Computed values

compound  space group  theory  remark  incompressibility [GPa]
Mg2Al3InTe8  Pm  PET-OMAD-S (machine-learned potential)  -  28
Cm3CdO4  Pm-3m  HSE06  not the ground state  124